Bi2PbSr2Si3O12 (P-1, no. 2); r2SCAN, of the electrons alone, at long wavelengths; birefringence 0.054; index of refraction (n) 1.920
RbKCaSnO4 (I-4); HSE; mean atomic volume 19.9 A^3/atom
AuAgRaGeS4 (P2_1, no. 4); HSE06 with spin-orbit coupling where it matters, at 300 K; hole density-of-states effective mass (HSE06) 0.61 m_0
Nb3ScN6 (C2/m, no. 12); r²SCAN; mean atomic volume 13.6 A^3/atom